Computed values

- TiBe8Ge7P16 [P-4]: r2SCANh computed VBM–CBM gap 1.43 eV
- K$_4$CdAs$_2$ [R$\bar{3}$m], start: r²SCAN: GW (G0W0@r2SCAN) computed VBM–CBM gap 1.75 eV
- HgCdBe$_2$Te$_4$ [I$\bar{4}$]: HSE06 computed VBM–CBM gap 1.99 eV
- PrNiGa [Pnma]: r²SCAN (remark: 4f levels left out) computed VBM–CBM gap 0.00 eV
- BiCu$_3$Ni$_4$O$_{12}$ [Im$\bar{3}$]: r2SCAN+rVV10 computed VBM–CBM gap 0.00 eV
- BaB$_6$C$_{15}$N$_3$ [R32]: r²SCAN computed VBM–CBM gap 0.00 eV
- WSiO$_5$ [I4/m]: r2SCAN+rVV10 computed VBM–CBM gap 2.55 eV
- Ga$_{11}$AlO$_{18}$ [P3]: HSE06 computed VBM–CBM gap 4.90 eV
- TlHf$_3$V$_8$O$_{24}$ [P1]: HSE06 computed VBM–CBM gap 2.08 eV
- HfZr4N4 [I4/m]: HSE06 computed VBM–CBM gap 0.00 eV
- Y$_{11}$Ga$_{20}$CrO$_{48}$ [C2]: r2SCANh computed VBM–CBM gap 3.86 eV
- BaSr$_4$Sc$_{10}$Zr$_{10}$Sb$_{10}$S$_5$ [I4/m]: r²SCAN computed VBM–CBM gap 0.00 eV
- CsNd2CuSe4 [C2/m]: HSE06 (remark: 4f levels left out) computed VBM–CBM gap 0.46 eV
- CuZn$_2$AlTe$_4$ [I$\bar{4}$2m]: r2SCAN+rVV10 computed VBM–CBM gap 1.67 eV
- SrCu4Al [Cmmm]: r²SCAN computed VBM–CBM gap 0.00 eV
- Al$_3$SbAs$_2$ [P6$_3$mc]: r2SCAN+rVV10 computed VBM–CBM gap 1.52 eV